DFT results

With DFT (r2SCAN), we obtain for Cs4Hg3F10 [I4/mmm, #139] a theoretical E_g^dir of 3.24 eV and a theoretical energy gap including spin-orbit interaction of 1.49 eV.
Calculations on ZnTlSb [Pnma, #62] with hybrid DFT (HSE06) yield a theoretical E_g^dir of 0.55 eV, a theoretical energy gap including spin-orbit interaction of 0.10 eV and a theoretical minimum vertical band gap in the presence of SOC of 0.39 eV.